First-principles data

WRh5Al4 in P4/mmm by SevenNet-l3i5 (machine-learned potential) => isotropic shear modulus μ (Hill approximation) 66.31 GPa, modulus of elasticity (Hill average) 179.8 GPa, second-order elastic constant C11 281.2 GPa, second-order elastic constant C12 174.0 GPa, second-order elastic constant C13 180.9 GPa, second-order elastic constant C33 241.2 GPa